Computed values

According to transition-state theory on optB88-vdW//r2SCAN+rVV10 (no better than guessing on published processes), the initial uptake of bis(2,4-dimethylpentadienyl)ruthenium after the inhibitor acetylacetone (enol) (100 Pa; a full layer wherever it stays) on bare Ru(0001) versus amorphous SiO2 with 4.1 OH per nm² (precursor at 10 Pa) (remark: r2SCAN+rVV10 missed its lab check on sticking probabilities; first steps on ideal surfaces, not a film's selectivity; one patch of a glass that a learned potential made; the limits are for a further step that takes 1 s or no time; the slab has a lower form; this approach missed its lab check on selectivity; uptake on Ru(0001) may be too high; uptake on SiO2 is rough) has a lower limit of log10 of the uptake rate on Ru(0001) over that on SiO2 (150 °C) of -6.8 and a upper limit of log10 of the uptake rate on Ru(0001) over that on SiO2 (150 °C) of -0.8.